With AMSET without the carriers' screening of phonons (r²SCAN's bands fitted to HSE06's, with spin-orbit coupling), we obtain for CdZn3S4 (P-43m) a POP share of the total hole scattering rate at 900 K (pure crystal) of 92 %, an AMSET peak σS² along the most favorable axis divided by σS² along the least favorable axis at equal p-type doping and 900 K of 1.0, a p-type PF_max (AMSET, best axis, 900 K) of 22.7 μW/(cm K²), an AMSET electrical conductivity at 900 K for a hole concentration of 10¹⁹ cm⁻³ of 8 S/cm and an AMSET carrier mobility at a p-type doping level of 10¹⁹ cm⁻³ and T = 900 K of 5 cm² V⁻¹ s⁻¹.
Calculations on GeS₄Si (I-4, #82) with AMSET without the carriers' screening of phonons (r²SCAN's bands fitted to HSE06's, with spin-orbit coupling) yield a POP share of the total hole scattering rate at 900 K (pure crystal) of 91 %, an AMSET peak σS² along the most favorable axis divided by σS² along the least favorable axis at equal p-type doping and 900 K of 1.3, a p-type PF_max (AMSET, best axis, 900 K) of 8.0 μW/(cm K²), an AMSET electrical conductivity at 900 K for a hole concentration of 10¹⁹ cm⁻³ of 2 S/cm and an AMSET carrier mobility at a p-type doping level of 10¹⁹ cm⁻³ and T = 900 K of 1 cm² V⁻¹ s⁻¹.
With AMSET without the carriers' screening of phonons (r²SCAN's bands fitted to HSE06's, with spin-orbit coupling), we obtain for orthorhombic magnesium germanium nitride (Pna2₁, #33) a POP share of the total hole scattering rate at 900 K (pure crystal) of 89 %, an AMSET peak σS² along the most favorable axis divided by σS² along the least favorable axis at equal p-type doping and 900 K of 1.6, a p-type PF_max (AMSET, best axis, 900 K) of 5.2 μW/(cm K²), an AMSET electrical conductivity at 900 K for a hole concentration of 10¹⁹ cm⁻³ of 3 S/cm and an AMSET carrier mobility at a p-type doping level of 10¹⁹ cm⁻³ and T = 900 K of 2 cm² V⁻¹ s⁻¹.
Calculations on BiIn3S6 (P21/m) with AMSET without the carriers' screening of phonons (r²SCAN's bands fitted to HSE06's, with spin-orbit coupling) yield a POP share of the total hole scattering rate at 900 K (pure crystal) of 97 %, an AMSET peak σS² along the most favorable axis divided by σS² along the least favorable axis at equal p-type doping and 900 K of 12.3, a p-type PF_max (AMSET, best axis, 900 K) of 3.9 μW/(cm K²), an AMSET electrical conductivity at 900 K for a hole concentration of 10¹⁹ cm⁻³ of 1 S/cm and an AMSET carrier mobility at a p-type doping level of 10¹⁹ cm⁻³ and T = 900 K of 0.0 cm² V⁻¹ s⁻¹.
With AMSET without the carriers' screening of phonons (r²SCAN's bands fitted to HSE06's, with spin-orbit coupling), we obtain for CdMgTe₄Zn₂ (I-42m, #121) a POP share of the total hole scattering rate at 900 K (pure crystal) of 93 %, an AMSET peak σS² along the most favorable axis divided by σS² along the least favorable axis at equal p-type doping and 900 K of 1.0, a p-type PF_max (AMSET, best axis, 900 K) of 14.8 μW/(cm K²), an AMSET electrical conductivity at 900 K for a hole concentration of 10¹⁹ cm⁻³ of 20 S/cm and an AMSET carrier mobility at a p-type doping level of 10¹⁹ cm⁻³ and T = 900 K of 13 cm² V⁻¹ s⁻¹.
Calculations on Ag₂MgSiTe₄ (I-42m, #121) with AMSET without the carriers' screening of phonons (r²SCAN's bands fitted to HSE06's, with spin-orbit coupling) yield a POP share of the total hole scattering rate at 900 K (pure crystal) of 92 %, an AMSET peak σS² along the most favorable axis divided by σS² along the least favorable axis at equal p-type doping and 900 K of 1.9, a p-type PF_max (AMSET, best axis, 900 K) of 19.2 μW/(cm K²), an AMSET electrical conductivity at 900 K for a hole concentration of 10¹⁹ cm⁻³ of 25 S/cm and an AMSET carrier mobility at a p-type doping level of 10¹⁹ cm⁻³ and T = 900 K of 16 cm² V⁻¹ s⁻¹.
With AMSET without the carriers' screening of phonons (r²SCAN's bands fitted to HSE06's, with spin-orbit coupling), we obtain for TlBrF (Pm) a POP share of the total hole scattering rate at 900 K (pure crystal) of 94 %, an AMSET peak σS² along the most favorable axis divided by σS² along the least favorable axis at equal p-type doping and 900 K of 9.1, a p-type PF_max (AMSET, best axis, 900 K) of 2.1 μW/(cm K²), an AMSET electrical conductivity at 900 K for a hole concentration of 10¹⁹ cm⁻³ of 1 S/cm and an AMSET carrier mobility at a p-type doping level of 10¹⁹ cm⁻³ and T = 900 K of 1 cm² V⁻¹ s⁻¹.
With AMSET without the carriers' screening of phonons (r²SCAN's bands fitted to HSE06's, with spin-orbit coupling), we obtain for Ca₃HgO₄ (Pmmn, #59) a POP share of the total hole scattering rate at 900 K (pure crystal) of 100 %, an AMSET peak σS² along the most favorable axis divided by σS² along the least favorable axis at equal p-type doping and 900 K of 1000, a p-type PF_max (AMSET, best axis, 900 K) of 23.4 μW/(cm K²), an AMSET electrical conductivity at 900 K for a hole concentration of 10¹⁹ cm⁻³ of 2 S/cm and an AMSET carrier mobility at a p-type doping level of 10¹⁹ cm⁻³ and T = 900 K of 1 cm² V⁻¹ s⁻¹.
Calculations on wurtzite-derived Mg₂N₃Sb with AMSET without the carriers' screening of phonons (r²SCAN's bands fitted to HSE06's, with spin-orbit coupling) yield a POP share of the total hole scattering rate at 900 K (pure crystal) of 80 %, an AMSET peak σS² along the most favorable axis divided by σS² along the least favorable axis at equal p-type doping and 900 K of 3.2, a p-type PF_max (AMSET, best axis, 900 K) of 7.8 μW/(cm K²), an AMSET electrical conductivity at 900 K for a hole concentration of 10¹⁹ cm⁻³ of 3 S/cm and an AMSET carrier mobility at a p-type doping level of 10¹⁹ cm⁻³ and T = 900 K of 2 cm² V⁻¹ s⁻¹.
With AMSET without the carriers' screening of phonons (r²SCAN's bands fitted to HSE06's, with spin-orbit coupling), we obtain for SSe₄Zn₅ (R3m, #160) a POP share of the total hole scattering rate at 900 K (pure crystal) of 96 %, an AMSET peak σS² along the most favorable axis divided by σS² along the least favorable axis at equal p-type doping and 900 K of 3.4, a p-type PF_max (AMSET, best axis, 900 K) of 12.0 μW/(cm K²), an AMSET electrical conductivity at 900 K for a hole concentration of 10¹⁹ cm⁻³ of 9 S/cm and an AMSET carrier mobility at a p-type doping level of 10¹⁹ cm⁻³ and T = 900 K of 6 cm² V⁻¹ s⁻¹.
Calculations on MgO₄Zn₃ (Cm, #8) with AMSET without the carriers' screening of phonons (r²SCAN's bands fitted to HSE06's, with spin-orbit coupling) yield a POP share of the total hole scattering rate at 900 K (pure crystal) of 90 %, an AMSET peak σS² along the most favorable axis divided by σS² along the least favorable axis at equal p-type doping and 900 K of 2.1, a p-type PF_max (AMSET, best axis, 900 K) of 8.8 μW/(cm K²), an AMSET electrical conductivity at 900 K for a hole concentration of 10¹⁹ cm⁻³ of 2 S/cm and an AMSET carrier mobility at a p-type doping level of 10¹⁹ cm⁻³ and T = 900 K of 1 cm² V⁻¹ s⁻¹.
Calculations on GaSe₃Tl (P2₁/c, #14) with AMSET without the carriers' screening of phonons (r²SCAN's bands fitted to HSE06's, with spin-orbit coupling) yield a POP share of the total hole scattering rate at 900 K (pure crystal) of 99 %, an AMSET peak σS² along the most favorable axis divided by σS² along the least favorable axis at equal p-type doping and 900 K of 1.9, a p-type PF_max (AMSET, best axis, 900 K) of 1.5 μW/(cm K²), an AMSET electrical conductivity at 900 K for a hole concentration of 10¹⁹ cm⁻³ of 1 S/cm and an AMSET carrier mobility at a p-type doping level of 10¹⁹ cm⁻³ and T = 900 K of 1 cm² V⁻¹ s⁻¹.